Q: What does HSEsol give for a neutral Ga-on-Ge antisite in YGaGe (P3m1) (24-atom cell)?
A: The density of states within about 0.4 eV of the Fermi energy is 0.161 states/eV per atom.

Task: estimate the DFT (PBEsol) result for copper substituting for silver in hexagonal AgTi₄C₃ (P6₃/mmc) (16.7% Cu).
Answer: density of states within about 0.4 eV of the Fermi energy 0.466 states/eV per atom

Q: What does r2SCAN+SOC give for the tetragonal CuWTa₂(110) surface (P4/mmm) (11.5 Å film)?
A: The E_surf is 2.66 J/m^2.

Task: estimate the r2SCAN+rVV10 result for indium substituting for tin in tetragonal SnCu₂MgTe₄ (I4̄2m) (1 in 4).
Answer: calculated largest gap near E_F 0.343 eV and calculated occupied-unoccupied gap 0.000 eV

Q: What does DFT (PBEsol) give for bromine substituting for oxygen (site 2 of 3) in Ruddlesden–Popper V₂Sr₃O₇ (1 in 28) (remark: doubtful: two programs disagree under PBEsol)?
A: The largest local spin magnetic moment μ_spin is 0.373 μ_B.

Task: estimate the DFT (r2SCAN) result for orthorhombic Zn₃CdS₃Se (Amm2).
Answer: unit-cell parameter a 3.918 Å, b-axis lattice constant 7.934 Å and lattice parameter c 11.18 Å

Q: What does hybrid DFT (HSE06) give for aluminum substituting for cadmium (site 2 of 3) in monoclinic ZnCd₃Mg₂Se₆ (Cm) (1 in 9)?
A: The calculated largest gap near E_F is 2.170 eV and the calculated occupied-unoccupied gap is 0.000 eV.

Q: What does DFT (r2SCAN) give for bismuth substituting for cadmium in orthorhombic CdBa₂Se₃ (Pnma) (1 in 8) (remark: doubtful)?
A: The substitutional energy is 2.53 eV.

Task: estimate the SCAN+rVV10 result for tellurium substituting for platinum in 1T-platinum diselenide (P3̄m1) (1 in 9).
Answer: substitutional energy 2.00 eV

Task: estimate the hybrid DFT (HSE06) result for Ni substituting for Ir in Ca4Ir (I41/amd) (1 in 6).
Answer: density of states within about 0.4 eV of the Fermi energy 0.512 states/eV per atom

Task: estimate the DFT (PBEsol) result for a neutral copper monovacancy (site 2 of 2) in monoclinic Cu₆Pd₆La (C2/m) (26-atom cell).
Answer: density of states within about 0.4 eV of the Fermi energy 0.352 states/eV per atom

Task: estimate the DFT (r2SCAN) result for orthorhombic In₂Pd₃Sb (Cmcm).
Answer: atomic volume 20.2 A^3/atom

Q: What does DFT (PBEsol) give for silver substituting for platinum in monoclinic PtRh₂ScB (P2/m) (1 in 6)?
A: The density of states within about 0.4 eV of the Fermi energy is 0.308 states/eV per atom.

Q: What does DFT (r2SCAN) give for a neutral Pd vacancy in PdNi3GeSi3 (Pm) (32-atom cell, from the pure elements)?
A: The formation enthalpy is 1.97 eV.

Q: What does hybrid DFT (HSE06) give for the orthorhombic Ni₂CoMo₃Si₃(100) surface (Imm2) (3.7 Å film)?
A: The calculated energy gap is 0.00 eV.

Task: estimate the DFT (r2SCAN) result for the monoclinic Al₇Mg₂Ca₃(100) surface (C2/m) (9.2 Å film) (remark: doubtful: it includes the strain energy of another functional's geometry).
Answer: E_surf 0.88 J/m^2

Q: What does DFT (r2SCAN) give for the tetragonal Al₂InZr(100) surface (I4̄m2) (4.0 Å film)?
A: The work function is 4.16 eV.

Q: What does TM give for the gold(0001) surface (9.8 Å film) (remark: doubtful: it includes the strain energy of another functional's geometry)?
A: The E_surf is 1.17 J/m^2.
In experiments on Au (fcc, Fm-3m), the mean surface energy is 1.4 J/m².

Q: What does r2SCAN+D3(BJ)-ATM give for the tetragonal ZnRu₂W(110) surface (P4/mmm) (6.5 Å film)?
A: The density of states within about 0.2 eV of the Fermi energy is 0.877 states/eV per atom.

Q: What does DFT (r2SCAN) give for orthorhombic VNbMo₂Se₈ (Pmm2)?
A: The net spin moment is 0.11 Bohr magnetons per atom.

Task: estimate the rev-vdW-DF2 result for Al2Si2P3Br3 (P31m).
Answer: atomic volume 26.6 A^3/atom

Q: What does DFT (r2SCAN) give for orthorhombic Ga₂Sc₅YO₂ (Amm2)?
A: The theoretical density is 4.636 g/cm^3, the ⟨d_NN⟩ is 2.382 Å, the unit-cell parameter a is 8.941 Å, the b-axis lattice constant is 3.403 Å, the lattice parameter c is 11.42 Å and the mean interatomic distance between yttrium and its 2 nearest neighbouring atoms is 2.390 Å.

Q: What does optB88-vdW give for orthorhombic Mo₂VNb₃Si₂ (Pmm2)?
A: The density of states within about 0.4 eV of the Fermi energy is 0.742 states/eV per atom.

Task: estimate the hybrid DFT (HSE06) result for a neutral scandium monovacancy (next to 2 I and 4 S) in a sheet of Sc₂S₂BrI (36-atom cell) (remark: doubtful).
Answer: work function 6.75 eV

Task: estimate the GW (G₀W₀@r2SCAN) result for MgHgZnS3 (C2).
Answer: calculated largest gap near E_F 2.179 eV and calculated occupied-unoccupied gap 2.179 eV

Q: What does PET-OMat-S (machine-learned potential) give for the cubic Ir₃Cr(311) surface (Pm3̄m) (6.8 Å film)?
A: The E_surf is 2.96 J/m^2.

Task: estimate the rev-vdW-DF2 result for the (11-20) surface of PtCuAl (P-3m1) (8.5 Å film).
Answer: density of states within about 0.2 eV of the Fermi energy 0.352 states/eV per atom

Q: What does HSE12s give for the orthorhombic Al₂CoMn₂B₂(100) surface (Cmmm) (7.1 Å film)?
A: The net spin moment is 1.16 Bohr magnetons per atom.

Task: estimate the hybrid DFT (HSE06) result for the (100) surface of KAg2PSe4 (I-42m) (13.7 Å film).
Answer: CBM depth below vacuum 3.40 eV

Q: What does TM give for Zr3Ti3GaBi2 (P-62m)?
A: The optical reflectance for 589 nm light is 45.19 %, the optical constant n at 589 nm is 2.931, the k at 589 nm is 2.437, the optical constant n at 193 nm is 1.471 and the k at 193 nm is 2.868.

Q: What does DFT (r2SCAN) give for silicon substituting for antimony in hexagonal NiLaSb (P6₃/mmc) (1 in 8)?
A: The unit-cell parameter a is 4.373 Å, the lattice parameter c is 8.498 Å, the doped-site bond distance d_avg, averaged over the 3 nearest neighbours is 2.340 Å and the per-atom volume change ΔV/V_0 is -1.544 %.

Task: estimate the DFT-LDA result for a neutral Ta vacancy in TiTaSn4 (I4/mcm) (24-atom cell, from the pure elements) (remark: doubtful: it includes the strain energy of another functional's geometry).
Answer: formation enthalpy 1.09 eV